Simulation summary

At the HSE06-D3(BJ)//r²SCAN+rVV10 with a ωB97M-V cluster correction level, the etch step (*Si)2(*SiCl)SiCl + HF(g) → (*Si)2SiClF + *SiHCl (HF breaking the Si-Si dimer bond) on Si(100)-(2×1):Cl with one Cl per dimer atom (1.18 nm² surface cell) (remark: r2SCAN+rVV10 missed its lab check on barriers) shows an activation barrier (from the adsorbed state) of 1.79 eV, a transition-state energy (relative to the separated reactants) of 1.66 eV and a reverse barrier of 2.29 eV.

According to RPBE//r²SCAN+rVV10, the reaction O-Zr(C5H5)(NMe2)2* → O-ZrH(C5H5)(NMe2)* + MeN=CH2 (β-hydride elimination; following O-H* + ZrCp(NMe2)3 → O-Zr(C5H5)(NMe2)2* + HNMe2; the grafted Zr is bonded to one O of the surface) on silanol-terminated SiO$_{2}$(101) in the α-cristobalite structure, α$_{OH}$ = 4.9 OH/nm² (single silanols only) (1.63 nm² surface cell) (remark: not checked against measurements) has an activation barrier of 1.90 eV, a reverse barrier (from the adsorbed products) of 0.57 eV and an overall barrier (largest rise from any state to a later one, desorption included) of 1.90 eV.